NH2 adsorbed on Ru(0001) precovered with 1.9 chd per nm², 1.59 nm² cell, chd: 1,3-cyclohexadiene
functional: r2SCAN+rVV10//rev-vdW-DF2
remark: the same calculation in rev-vdW-DF2 missed its lab check on clean surfaces; the clean surface's cell may differ in width
adsorption energy relative to that on the clean surface (positive = destabilized): 0.21 eV

MoOF4 on B-precovered Mo(110) (23.2 B/nm²), 1.12 nm² cell
functional: optB88-vdW//rev-vdW-DF2
remark: the same calculation in rev-vdW-DF2 missed its lab check on clean surfaces; it may split as it lands; it binds differently on the clean surface
adsorption energy relative to that on the clean surface (positive = destabilized): 3.14 eV

atomic Si adsorbed on Ni/Si-terminated NiSi(111) precovered with 2.6 Si per nm², 1.54 nm² cell
functional: RPBE//rev-vdW-DF2
remark: the same calculation in rev-vdW-DF2 missed its lab check on clean surfaces; the clean surface's cell may differ in width
adsorption energy relative to that on the clean surface (positive = destabilized): 0.85 eV

H2 adsorbed on Ir(111) precovered with 1.9 acac per nm², 1.61 nm² cell, acac: acetylacetonate
functional: rev-vdW-DF2
remark: this method missed its lab check on clean surfaces; an adsorbed state may be short-lived; the clean surface's cell may differ in width
adsorption energy relative to that on the clean surface (positive = destabilized): -0.05 eV

AlH(CH3) on Al/Ni-terminated NiAl(110) in the presence of preadsorbed CO (8.5 × 10¹⁴ cm⁻²), 0.94 nm² cell
functional: rev-vdW-DF2
remark: this method missed its lab check on clean surfaces; the layer rearranges into a higher form than its reference, and a lower one may exist; it binds differently on the clean surface
adsorption energy relative to that on the clean surface (positive = destabilized): 0.61 eV

dmap adsorbed on Al-terminated θ-CuAl2(001) precovered with 2.7 dmap per nm², 1.83 nm² cell, dmap: 1-dimethylamino-2-propoxide
functional: RPBE//rev-vdW-DF2
remark: the same calculation in rev-vdW-DF2 missed its lab check on clean surfaces; the surface itself rearranges; the layer rearranges into a higher form than its reference, and a lower one may exist; the search may have missed a lower arrangement of the layer; the clean surface's cell may differ in width
adsorption energy relative to that on the clean surface (positive = destabilized): 2.57 eV

SiH2Cl on Si-terminated tetragonal MoSi2(112) with 14.5 preadsorbed F atoms per nm², 1.24 nm² cell
functional: RPBE//rev-vdW-DF2
remark: the same calculation in rev-vdW-DF2 missed its lab check on clean surfaces; the surface itself rearranges; the layer rearranges into a higher form than its reference, and a lower one may exist; an adsorbed state may be short-lived; the layer has a lower arrangement that the search missed; may include a further rebuilding of the surface
adsorption energy relative to that on the clean surface (positive = destabilized): 1.43 eV

monatomic oxygen adsorbed on the (111) facet of Rh after adsorption of ethyl-Cp groups to an areal density of 1.9 nm⁻², 1.57 nm² cell
functional: rev-vdW-DF2
remark: this method missed its lab check on clean surfaces; the clean surface's cell may differ in width
adsorption energy relative to that on the clean surface (positive = destabilized): 0.05 eV

atomic Ti adsorbed on Si-terminated C54-TiSi2(111) precovered with 2.2 Ti(Cp) per nm², 1.82 nm² cell
functional: RPBE//rev-vdW-DF2
remark: the same calculation in rev-vdW-DF2 missed its lab check on clean surfaces; the program warned about an electronic state; the clean surface's cell may differ in width
adsorption energy relative to that on the clean surface (positive = destabilized): 0.44 eV

SiH3SiHSiH3 adsorbed on the CH2CHCH2-precovered Si-terminated CoSi2(111) surface (6.3 CH2CHCH2/nm²), 1.12 nm² cell
functional: rev-vdW-DF2
remark: this method missed its lab check on clean surfaces; the surface itself rearranges; an adsorbed state may be short-lived; a bond is so stretched that an adsorbate may be little more than its pieces; the search may have missed a lower arrangement of the layer; it binds differently on the clean surface
adsorption energy relative to that on the clean surface (positive = destabilized): 2.60 eV

Ni(CH2CHCH2)Cp adsorbed on Si-terminated NiSi2(111) precovered with 5.2 I per nm², 1.15 nm² cell
functional: RPBE//rev-vdW-DF2
remark: the same calculation in rev-vdW-DF2 missed its lab check on clean surfaces; it binds differently on the clean surface
adsorption energy relative to that on the clean surface (positive = destabilized): 0.85 eV

RuF3 on Al-terminated RuAl(100) with 4.7 I atoms per nm² preadsorbed, 1.07 nm² cell
functional: r2SCAN+rVV10//rev-vdW-DF2
remark: the same calculation in rev-vdW-DF2 missed its lab check on clean surfaces; an adsorbed state may be short-lived
adsorption energy relative to that on the clean surface (positive = destabilized): -0.39 eV